{"formula": "tellurobismuthite (Bi2Te3)", "case": "S on the Te site (S(Te)), site 6c, coordination 3 Bi + 2 Te, d_mean = 3.36 Å", "xc": "HSE06", "nearest-neighbour S–Bi distance, charge state 0 [angstrom]": 2.75, "sulfur displacement from the lattice site in the 0 charge state [angstrom]": 0.48}